First-principles data

[r²SCAN] MnBeSe₂ (space group I4̄2d), same cell size and shape as MgBeSe₂: largest on-site spin moment = 4.432 μB